First-principles data

adlayer of NH on the Si-terminated (111) surface of NiSi2, supercell area of 1.15 nm²
functional: optB88-vdW//rev-vdW-DF2
remark: not checked against measurements; the surface itself rearranges; at best metastable in rev-vdW-DF2; lies above a mixture of thinner and denser layers in rev-vdW-DF2
ΔEf per adsorbate at 11.3 nm^-2 vs. NH3(g) and H2(g), mean: 0.11 eV

atomic C adlayer on Al-terminated Al3Ta(110), supercell area of 1.4 nm²
functional: r²SCAN+rVV10//rev-vdW-DF2
remark: not checked against measurements; the surface itself rearranges; lies above a mixture of thinner and denser layers in rev-vdW-DF2
ΔEf per adsorbate at 2.2 nm^-2 vs. CH4(g) and H2(g), mean: 2.79 eV
ΔEf per adsorbate at 4.3 nm^-2 vs. CH4(g) and H2(g), mean: 2.61 eV
ΔEf per adsorbate at 6.5 nm^-2 vs. CH4(g) and H2(g), mean: 2.44 eV
ΔEf per adsorbate at 8.6 nm^-2 vs. CH4(g) and H2(g), mean: 2.34 eV